DFT results

crystal & case & method & local moment μ_C (within atomic spheres, t = 3.64 fs) [μ_B] & local moment μ_C (within atomic spheres, t = 7.17 fs) [μ_B] & local moment μ_C (within atomic spheres, t = 10.47 fs) [μ_B] & local moment μ_C (within atomic spheres, t = 14.91 fs) [μ_B] & local moment μ_C (within atomic spheres, t = 20.56 fs) [μ_B] & local moment μ_C (within atomic spheres, t = 26.66 fs) [μ_B] \\
\hline
4H-SiC(0001):H, one H per outermost Si atom & recoil ejection of C from the surface, C recoil of 19.69 eV, one trajectory, polar 25° from the outward normal, azimuth random among open directions, C 2.10 Å below the topmost atom with 4 bonds to surface Si atoms, 0.98 nm² cell, 0 K & r²SCAN molecular dynamics & 0.00 & 0.00 & 0.22 & 0.64 & 0.66 & 0.78 \\